Simulation summary

With DFT-r2SCAN, we obtain for the P–vacancy complex in W [Pm-3n, cubic] (minimum-energy V_W site, P neighbors: 10 W) a nearest P–W separation of 2.45 Å and a distance from P to the nearest ideal W lattice site (vacant) of 0.50 Å.